Task: estimate the DFT-r2SCAN result for Si at the (20-21)[1-210] symmetric tilt grain boundary in hcp Ru (1.39 solute atoms per nm²) (remark: this method missed its lab check).
Answer: min. E_seg, E(most stable segregation site) − E(most stable site in bulk Ru) -0.66 eV